Simulation summary

## Pt3Mg3ZnSn (space group Pmm2)
PET-OMat-S (machine-learned potential) results
formation energy per atom: -0.43 eV/atom

## TiWN (space group Cm)
DFT (PBEsol) results
formation energy per atom: -0.99 eV/atom

## FeNbO4 (space group Cmmm)
DFT (PBEsol) results
formation energy per atom: -2.06 eV/atom

## TiHf2VO8 (space group P2)
DFT (PBEsol) results
formation energy per atom: -3.17 eV/atom

## Cd2Pb3Se2Te3 (space group Cm)
DFT (PBE) results
formation energy per atom: -0.38 eV/atom

## CsTlIF2 (space group Imm2)
DFT (PBE) results
formation energy per atom: -1.78 eV/atom

## NiCuAl4 (space group P4/mmm)
vdW-DF-cx results
remark: doubtful: it includes the strain energy of another functional's geometry
formation energy per atom: -0.16 eV/atom

## Li2NiAs2 (space group Cmcm)
DFT (PBE) results
remark: doubtful: it includes the strain energy of another functional's geometry
formation energy per atom: -0.41 eV/atom

## ScAgF4 (space group R-3m)
SevenNet-0 (machine-learned potential) results
formation energy per atom: -2.88 eV/atom

## YPdTlO4 (space group I4mm)
RPBE results
remark: doubtful: it includes the strain energy of another functional's geometry
formation energy per atom: -1.42 eV/atom

## Ga2PAs (space group C2)
DFT (PBE) results
formation energy per atom: -0.38 eV/atom

## FePd (space group R-3m)
DFT (PBEsol) results
formation energy per atom: 0.04 eV/atom